With MACE-MPA-0+D3(BJ) (machine-learned potential), we obtain for Ga2In2AsSb3 [Pmm2] a bulk modulus of 50 GPa.